According to a collision-limit estimate on PBE0-D3(BJ), the gas-phase reaction Ru(CO)4 → Ru(CO)3 + CO (remark: not checked against measurements) has a log10 of an upper bound on the high-pressure rate constant in s⁻¹ (200 °C) of -1.1, a log10 of an upper bound on the high-pressure rate constant in s⁻¹ (300 °C) of 2.2 and a log10 of an upper bound on the high-pressure rate constant in s⁻¹ (400 °C) of 4.6.

At the a collision-limit estimate on ωB97M(2)//PBE0-D3(BJ) level, the gas-phase reaction W(CO)5(PH3) → W(CO)5 + PH3 (remark: not checked against measurements) shows a log10 of an upper bound on the high-pressure rate constant in s⁻¹ (200 °C) of -1.0, a log10 of an upper bound on the high-pressure rate constant in s⁻¹ (300 °C) of 2.4 and a log10 of an upper bound on the high-pressure rate constant in s⁻¹ (400 °C) of 4.7.

According to a collision-limit estimate on r2SCAN-D4//PBE0-D3(BJ), the gas-phase reaction Ga(NCO)3 → Ga(NCO)2 + NCO (remark: not checked against measurements) has a log10 of an upper bound on the high-pressure rate constant in s⁻¹ (200 °C) of -24.2, a log10 of an upper bound on the high-pressure rate constant in s⁻¹ (300 °C) of -16.7 and a log10 of an upper bound on the high-pressure rate constant in s⁻¹ (400 °C) of -11.4.

At the a collision-limit estimate on PBE0-D3(BJ) level, the gas-phase reaction LaCp2F → LaCp2 + F (remark: not checked against measurements) shows a log10 of an upper bound on the high-pressure rate constant in s⁻¹ (200 °C) of -54.4, a log10 of an upper bound on the high-pressure rate constant in s⁻¹ (300 °C) of -42.2 and a log10 of an upper bound on the high-pressure rate constant in s⁻¹ (400 °C) of -33.6.

At the a collision-limit estimate on CCSD(T)//PBE0-D3(BJ) level, the gas-phase reaction [ZnCl2]2 → 2 ZnCl2 (remark: not checked against measurements) shows a log10 of an upper bound on the high-pressure rate constant in s⁻¹ (200 °C) of 6.6, a log10 of an upper bound on the high-pressure rate constant in s⁻¹ (300 °C) of 8.3 and a log10 of an upper bound on the high-pressure rate constant in s⁻¹ (400 °C) of 9.6.

According to a collision-limit estimate on PBE0-D3(BJ), the gas-phase reaction Si(SiCl3)(OMe)3 → Si(OMe)3 + SiCl3 (remark: not checked against measurements) has a log10 of an upper bound on the high-pressure rate constant in s⁻¹ (200 °C) of -16.8, a log10 of an upper bound on the high-pressure rate constant in s⁻¹ (300 °C) of -10.4 and a log10 of an upper bound on the high-pressure rate constant in s⁻¹ (400 °C) of -5.8.

At the a collision-limit estimate on r2SCAN-D4//PBE0-D3(BJ) level, the gas-phase reaction SbH2Cl → SbH2 + Cl (remark: not checked against measurements) shows a log10 of an upper bound on the high-pressure rate constant in s⁻¹ (200 °C) of -18.7, a log10 of an upper bound on the high-pressure rate constant in s⁻¹ (300 °C) of -12.6 and a log10 of an upper bound on the high-pressure rate constant in s⁻¹ (400 °C) of -8.3.

At the a collision-limit estimate on ωB97M(2)//PBE0-D3(BJ) level, the gas-phase reaction Ni(tfac)2 → Ni(tfac) + tfac (tfac: trifluoroacetylacetonato) (remark: not checked against measurements; a ground state's spin is unsure) shows a log10 of an upper bound on the high-pressure rate constant in s⁻¹ (200 °C) of -19.3, a log10 of an upper bound on the high-pressure rate constant in s⁻¹ (300 °C) of -12.1 and a log10 of an upper bound on the high-pressure rate constant in s⁻¹ (400 °C) of -7.0.

At the a collision-limit estimate on CCSD(T)//PBE0-D3(BJ) level, the gas-phase reaction NbF4(NHtBu) → NbF4 + NHtBu (remark: not checked against measurements) shows a log10 of an upper bound on the high-pressure rate constant in s⁻¹ (200 °C) of -16.7, a log10 of an upper bound on the high-pressure rate constant in s⁻¹ (300 °C) of -10.3 and a log10 of an upper bound on the high-pressure rate constant in s⁻¹ (400 °C) of -5.7.

According to a collision-limit estimate on r2SCAN-D4//PBE0-D3(BJ), the gas-phase reaction GaMe2(NEtMe) → GaMe2 + NEtMe (remark: not checked against measurements) has a log10 of an upper bound on the high-pressure rate constant in s⁻¹ (200 °C) of -14.3, a log10 of an upper bound on the high-pressure rate constant in s⁻¹ (300 °C) of -8.4 and a log10 of an upper bound on the high-pressure rate constant in s⁻¹ (400 °C) of -4.3.

At the a collision-limit estimate on CCSD(T)//PBE0-D3(BJ) level, the gas-phase reaction NbHCl4 → NbCl4 + H (remark: not checked against measurements) shows a log10 of an upper bound on the high-pressure rate constant in s⁻¹ (200 °C) of -4.8, a log10 of an upper bound on the high-pressure rate constant in s⁻¹ (300 °C) of -1.1 and a log10 of an upper bound on the high-pressure rate constant in s⁻¹ (400 °C) of 1.5.

According to a collision-limit estimate on PBE0-D3(BJ), the gas-phase reaction TeH(hmds) → TeH + hmds (hmds: bis(trimethylsilyl)amido) (remark: not checked against measurements; spin-orbit coupling is treated only roughly) has a log10 of an upper bound on the high-pressure rate constant in s⁻¹ (200 °C) of -6.0, a log10 of an upper bound on the high-pressure rate constant in s⁻¹ (300 °C) of -1.7 and a log10 of an upper bound on the high-pressure rate constant in s⁻¹ (400 °C) of 1.3.